Simulation summary

| crystal | space group | system | method | density of states N(E) averaged over approximately E$_F$ ± 0.2 eV [states/eV per atom] |
|---|---|---|---|---|
| NiPtBi3 | P21/m | -1.5% uniaxial strain along [001] | r2SCAN | 0.512 |
| Cu$_2$Pd$_3$ | R-3m, rhombohedral | - | HSE12 | 0.399 |
| ordered Sn$_2$BTe$_{0.5}$Se$_{0.5}$ | P-6m2, hexagonal | lattice fixed to that of Sn$_4$C$_2$TeSe | HSE06 | 0.299 |
| PdIrLaSb$_2$ | P4/nmm, tetragonal | lattice fixed to that of LaCoPdSb$_2$ | LDA | 0.396 |